Calculated properties

According to HSE06 on r2SCAN geometries, an O atom (bonded to 2 In and 2 Zn at 1.95 to 2.24 Å) in InGaZnO4 in the amorphous phase (pristine structure from quench run 3) (remark: such values missed their lab check; a learned potential made the glass) has an oxygen-17 quadrupolar coupling C_Q of 2.21 MHz.